DFT results

cubic SrB6 (110) (space group Pm-3m, cubic), 5.9-Å-thick slab by DFT (PBEsol) (remark: doubtful) -> work function 4.9 eV; vs experiment: SrB6 (Pm-3m): work function 2.67 eV (thermionic emission)